Computed values

Crystal	Space group	Method	Result
Gd2MoO6	#121	r2SCAN meta-GGA	electron density of states mass 8.5 m_e; effective density of conduction states at 300 K 6.2e+20 per cm³; distance to the next conduction band of its spin 0.52 eV; hole mass 2.7 m_e; hole density of states mass 9.0 m_e; effective density of valence states at 300 K 6.7e+20 per cm³
K4O12SrU3	#229	r2SCAN meta-GGA	electron density of states mass 19 m_e; effective density of conduction states at 300 K 2.1e+21 per cm³; distance to the next conduction band 0.00 eV; hole mass 2.4 m_e; hole density of states mass 7.8 m_e; effective density of valence states at 300 K 5.4e+20 per cm³